With r²SCAN+rVV10, we obtain for the reaction [C6H5N]H* + Mo(NtBu)2(NMe2)2 → [C6H5N]Mo(NtBu)2(NMe2)* + HNMe2 (Mo(NtBu)2(NMe2)2 = bis(tert-butylimido)bis(dimethylamido)molybdenum) at a full inhibitor layer of aniline (bound by aniline + OH* → C6H6N* + H2O; 4.5 per nm²), less one molecule per cell, on amorphous Al2O3 with 7.2 OH per nm² (1.11 nm² cell) (remark: one patch of a glass that a learned potential made; the slab has a lower form) a reacting H-N distance at the transition state (shorter of two) of 1.05 Å, a reacting H-N distance at the transition state (longer of two) of 1.83 Å, a reacting Mo-N distance at the transition state (shorter of two) of 2.18 Å and a reacting Mo-N distance at the transition state (longer of two) of 2.72 Å.
With CCSD(T)//ωB97X-D3(BJ), we obtain for the dissociative attachment process e + Ir(O)H → O⁻ + IrH in the gas phase (remark: not checked against measurements; some of this molecule's thresholds have a large triples correction) a thermochemical threshold energy at 0 K of 3.31 eV.
Calculations on the reaction MoCl* → Mo* + Cl* on Mo/Si-terminated tetragonal MoSi2(110) with harmonic transition-state theory on optB88-vdW//rev-vdW-DF2 (remark: the same calculation in rev-vdW-DF2 missed its lab check on barriers) yield a log10 of the forward rate constant in s⁻¹ (200 °C) of 3.4, a log10 of the forward rate constant in s⁻¹ (300 °C) of 4.9, a log10 of the forward rate constant in s⁻¹ (400 °C) of 6.0 and a log10 of the backward rate constant in s⁻¹ (300 °C, per site at unit coverages) of 11.1.
Calculations on the gas-phase silylation reaction NiCl2 + SiH4 → Ni(SiH3)Cl + HCl with transition-state theory with Eckart tunneling on PW6B95-D3(BJ)//ωB97X-D3(BJ) (remark: not checked against measurements) yield a log10 of the rate constant in cm³ molecule⁻¹ s⁻¹ (100 °C, high-pressure limit) of -26.4, a log10 of the rate constant in cm³ molecule⁻¹ s⁻¹ (200 °C, high-pressure limit) of -23.2, a log10 of the rate constant in cm³ molecule⁻¹ s⁻¹ (300 °C, high-pressure limit) of -21.0 and a log10 of the rate constant in cm³ molecule⁻¹ s⁻¹ (400 °C, high-pressure limit) of -19.5.
Calculations on B at the coincidence interface of Ir(111) with Ti(0001) (one solute atom per 1.02 nm², matched at 16:13 surface cells, rotated by 13.9°, Ti strained by 2.7% and 2.7%) with r²SCAN (remark: this method missed its lab check; an idealized interface, with no sites tried inside the Ti; the interface's composition is only metastable; the conductor would break within itself first) yield a Rice-Wang change in the work of separation per solute atom (negative if embrittling) (solute on the Ti fracture surface) of 0.12 eV and a change in the work of separation per area (solute on the Ti fracture surface) of 0.02 J/m².
Calculations on a free-standing (001) film of 6 cation layers cut from non-polar orthorhombic (Pbcn) HfO2 (indexed on a 4.9 × 5.7 × 5.2 Å cell, bare) with HSE06 on r²SCAN+rVV10 geometries (remark: not checked against measurements; the k-mesh can miss a band edge) yield an electron affinity (from the bulk band edge, mean of both faces) of 1.93 eV.
Calculations on the reaction Ni* + CO(g) → Ni(CO)* at the added Ni atom (originally bonded to 4 Cl) on NiCl2 (10-14) with one NiCl2 unit added (cell area 1.44 nm²) with HSE06-D3(BJ)//r²SCAN+rVV10 (remark: not checked against measurements; another spin state is close in energy) yield a reaction energy of the ligand's uptake of -0.83 eV.
With binary-encounter-Bethe (BEB) theory on Hartree-Fock orbitals with an ωB97M-V threshold, we obtain for gaseous Se(iPr) (name: isopropylselenium) (remark: not checked against measurements) a total electron-impact ionization cross section at 10 eV of 0.287 Å², a total electron-impact ionization cross section at 12 eV of 0.926 Å², a total electron-impact ionization cross section at 15 eV of 2.24 Å², a total electron-impact ionization cross section at 20 eV of 4.95 Å², a total electron-impact ionization cross section at 30 eV of 8.76 Å² and a total electron-impact ionization cross section at 50 eV of 11.7 Å².
Calculations on BN (space group F-43m) (shear plane (111), shear direction [-1-12], remaining stresses zero) with r²SCAN yield a strain normal to the plane (at 1.4% shear strain) of 0.0 %, a strain normal to the plane (at 3.5% shear strain) of 0.0 %, a strain normal to the plane (at 7% shear strain) of 0.2 %, a strain normal to the plane (at 10.5% shear strain) of 0.5 %, a strain normal to the plane (at 14% shear strain) of 0.9 % and a strain normal to the plane (at 17.5% shear strain) of 1.6 %.
Calculations on the Ru/o-Hf0.5Zr0.5O2/Ru stack in short circuit ((111)-oriented Pca2_1 film, (0001)-oriented metal) (film thickness 6 cation planes, ordered cation arrangement, misfit strain taken up by hcp Ru, sharp interfaces, no domain walls, P measured from cubic fluorite, F-rich upper interface (+1/2 per outermost cation), P toward the lower interface) with LDA on r²SCAN+rVV10 geometries (remark: not checked against measurements; includes any change in the interface's reconstruction) yield an energy change from the stoichiometric interface (relative to F2 at 0 K, uncorrected) of -3.28 eV per F added.
With optB88-vdW//rev-vdW-DF2, we obtain for the AlClI adsorbate on the Al/Ir-terminated IrAl(110) facet (remark: the same calculation in rev-vdW-DF2 missed its lab check; some starts fell apart, so it may be short-lived) a formation energy (against Al(s), HCl(g), HI(g) and H2(g)) of -4.38 eV.
With CCSD(T)//ωB97X-D3(BJ), we obtain for the gas-phase dissociative ionization e⁻ + HfF2(NH3) → HfF(NH3) + F⁺ + 2 e⁻ (remark: not checked against measurements; the spin-orbit correction may lower a closed shell slightly too much) a thermochemical threshold energy at 0 K of 24.12 eV.
Calculations on the reaction Co(CH3CH(CH2)CH3)(tmeda)Cl* + H* → Co(tmeda)Cl* + CH3CH(CH3)CH3* on Al/Co-terminated CoAl(110) (tmeda: tetramethylethylenediamine) with harmonic transition-state theory on optB88-vdW//rev-vdW-DF2 (remark: the same calculation in rev-vdW-DF2 missed its lab check on barriers; the barrier may be far too high, as the path may not begin at the reactant's lowest pose; the path may not begin at the reactant's pose; further bonds break past the saddle) yield a log10 of the backward rate constant in s⁻¹ (300 °C, per site at unit coverages) of -0.6.
Calculations on a Cl atom (bonded to 3 Ru of the surface) of the adsorbed product of the step BCl3 → BCl2* + Cl* on pristine Ru(0001) (adsorbed at an areal density of 0.99/nm²) with PBEsol ΔSCF on r²SCAN+rVV10 geometries (remark: its lab check passed, but had no case like this; the product may have lower forms) yield a core-level Cl 2p3/2 binding energy (from the Fermi level, calibrated to one measured line) of 199.11 eV.
Calculations on an SnS-type monolayer of GeSe (at +4% biaxial strain, relaxed from a polar start) with PBEsol (remark: not checked against measurements) yield a lattice constant along the armchair axis of 4.233 Å, a lattice constant along the zigzag axis of 4.101 Å, a thickness between its outer atomic planes of 2.55 Å, a polar displacement of the metals along the armchair axis of 0.380 Å, an in-plane 2D polarization of 328 pC/m and an effective charge of a metal atom over its polar displacement of 4.7 e.
With a mean-field microkinetic model on rev-vdW-DF2 (worse than guessing on published processes), we obtain for thermal ALD of molybdenum films on Mo(110) from Mo(C6H6)(CO)3, with N2H4 as the second reactant (doses: 10 Pa for 2 s then 100 Pa for 10 s, with 5 s purges) (remark: this model missed its lab check; the model has no sink for the precursor's carbon, so any that stays limits growth; saturation is unsure, as dense layers rebuild the surface; no growth of Mo, with solid MoN favoured; that may be false, as this functional puts deposition too far uphill; not yet steady; the lack of growth may be false, as a ligand can't leave in the model) a net Mo growth per cycle (100 °C) of 0.00 atoms/nm².
Calculations on MgO in the rock-salt structure with Sr occupying 8 of the 16 Mg sites in the cell (constant-strain, single-domain values at 0 K for one stress-free quasirandom P1 structure, pseudocubic axes ordered a ≤ b ≤ c) with PBEsol (remark: the same calculation in r2SCAN+rVV10 missed its lab check; r2SCAN+rVV10 misses the rise in permittivity seen in real (Be,Mg)O films) yield a mean static permittivity of 14.8, a static permittivity along a of 14.3, a static permittivity along b of 15.9 and a static permittivity along c of 14.2.
With r²SCAN, we obtain for a Si vacancy near the SiO2/Si(001) interface (model 3) (0.6 Å into the Si from interface 2, at a site bonded to 2 O + 2 Si, Fermi level at the VBM of Si, against Si) (remark: one site in one model; includes a wider rearrangement of the stack; not converged with the cell's size; not checked against measurements) a formation energy (charge +2) of 3.78 eV, a formation energy (charge +1) of 2.34 eV, a formation energy (charge 0) of 2.29 eV, a formation energy (charge -1) of 3.79 eV and a formation energy (charge -2) of 4.54 eV.
Calculations on CH4 on H-terminated diamond(100)-(2×1), one H per dimer atom (intact molecule, surface coverage 0.99 nm^-2) with r²SCAN+rVV10 yield a net Bader charge on the adsorbate of 0.00 e and a vacuum level shift on adsorption of -0.01 eV.
Calculations on P42/nmc tetragonal Hf0.5Zr0.5O2, Zn on 3.12% of cation sites, compensating O vacancies on 1.56% of O sites (epitaxially strained to the (001) plane of the polar phase at -2% biaxial strain, in its own lowest-energy orientation, single Zr16Hf15ZnO63 SQS) with r²SCAN+rVV10 yield an effective coordination number of Zn of 3.6, a mean bond length of Zn of 1.967 Å, an effective coordination number of Hf of 6.5, a mean bond length of Hf of 2.125 Å, an effective coordination number of Zr of 6.6 and a mean bond length of Zr of 2.144 Å.
With r²SCAN+rVV10//rev-vdW-DF2, we obtain for atomic C adsorbate/Ir(211) system (remark: the same calculation in rev-vdW-DF2 missed its lab check) a formation energy (against CH4(g) and H2(g)) of 1.29 eV.
Calculations on the dissociative attachment process e + SnCl2(AsH3) → Cl⁻ + SnCl(AsH3) in the gas phase with B2GP-PLYP-D3(BJ)//ωB97X-D3(BJ) (remark: not checked against measurements) yield a thermochemical threshold energy at 0 K of 0.44 eV.
Calculations on a Zn atom (bonded to 5 O; to 4 O without the defect; 2.09 Å from the defect) at an O vacancy (charge +2; the missing O was bonded to 1 In and 3 Zn; nearest metals Zn at 2.1 Å, In at 2.2 Å, Zn at 2.3 Å, Zn at 2.4 Å and In at 3.4 Å) in amorphous InZnO_x (In/Zn = 1/3) with HSE06 on r²SCAN geometries (remark: such values missed their lab check; a learned potential made the glass; includes a lasting rearrangement of the glass) yield a quadrupole coupling C_Q of ⁶⁷Zn of -23.8 MHz.
Calculations on an isolated pair of neutral Se and Zr atoms (lowest electronic state found, head-on collision, by centre-of-mass energy) with scalar-relativistic r²SCAN (remark: not checked against measurements; r2SCAN's free Zr atom has a configuration that isn't the lowest in CCSD(T)) yield a distance of closest approach (at 1 eV) of 1.792 Å, a distance of closest approach (at 3 eV) of 1.736 Å, a distance of closest approach (at 10 eV) of 1.606 Å, a distance of closest approach (at 30 eV) of 1.405 Å and a distance of closest approach (at 100 eV) of 1.125 Å.
Calculations on the etch reaction AlF3(s) + 3 HCOOH(g) → Al(HCOO)3(g) + 3 HF(g) of bulk solid phase of AlF3 (space group R-3c) with ωB97M-V//r²SCAN+rVV10 (remark: only r2SCAN+rVV10 has a lab check's verdict) yield an overall reaction energy per atom removed of 3.07 eV.
Calculations on a two-atom system of uncharged B and Ba in free space (lowest electronic state found, relative to the separated-atom limit) with scalar-relativistic r²SCAN (remark: not checked against measurements) yield an interaction energy (0.45 Å apart) of 816.1 eV, an interaction energy (0.5 Å apart) of 612.9 eV, an interaction energy (0.6 Å apart) of 356.5 eV, an interaction energy (0.7 Å apart) of 218.4 eV, an interaction energy (0.8 Å apart) of 141.1 eV and an interaction energy (0.9 Å apart) of 93.87 eV.
With binary-encounter-Bethe (BEB) theory on Hartree-Fock orbitals with an ωB97M-V threshold, we obtain for gaseous WF5(OSiMe3) (name: pentafluoro(trimethylsiloxo)tungsten) (remark: not checked against measurements; Hartree-Fock's electronic state may differ from DFT's) a peak total electron-impact ionization cross section of 19.3 Å² and an electron energy at the peak of the ionization cross section of 96 eV.
With RPBE//rev-vdW-DF2, we obtain for the AlCl adsorbate on the Al/Ni-terminated NiAl(110) facet (remark: the same calculation in rev-vdW-DF2 missed its lab check) an adsorption energy (negative if bound) of -2.01 eV and a formation energy (against Al(s), HCl(g) and H2(g)) of -1.67 eV.
Calculations on AlCl3F adsorbate on Al3Ti(110), Al-terminated with RPBE//rev-vdW-DF2 (remark: the same calculation in rev-vdW-DF2 missed its lab check; some starts fell apart, so it may be short-lived) yield a formation energy (against Al(s), HCl(g), HF(g) and H2(g)) of -5.20 eV.
With HSE06, we obtain for low-density amorphous InGaZnO4 (4.75 g/cm³) with one O atom replaced by F (first coordination shell of the O site before defect formation: Ga 1.88 Å, Zn 2.01 Å, In 2.26 Å, In 2.45 Å) (remark: a learned potential made the glass; not checked against measurements; one site in one model) a reaction energy of filling the O vacancy (negative if favourable) (from ½F2, charge 0 when empty and +1 when filled, Fermi level at the conduction band minimum) of -4.57 eV and a reaction energy of filling the O vacancy (negative if favourable) (from ½F2, charge +2 when empty and +1 when filled, Fermi level at the conduction band minimum) of -4.71 eV.
With ωB97M-V/SMD//B3LYP-D4 with no outer waters, we obtain for the water-solvated [Cu(C7H5O2)(H2O)2] complex (T-shaped, singlet, ligand bound by 1 carboxyl O; ligand, in any protonation state: benzoate) a Wiberg bond order from Cu to the ligand's carboxyl O of 0.23, a lowest Wiberg bond order from Cu to water of 0.05 and a highest Wiberg bond order from Cu to water of 0.17.
Calculations on interstitially incorporated Ti in amorphous Ta36Si14N50 (largest-void insertion with ionic relaxation, mean of the per-site values) with RPBE on r²SCAN geometries (remark: the same calculation in r2SCAN missed its lab check; a learned potential made the glass; the glass settled further at some sites; single hops understate the barrier to diffusion) yield a barrier of the easiest single hop of 1.54 eV and a solution energy at the easiest hop's saddle (against bulk Ti) of 0.26 eV.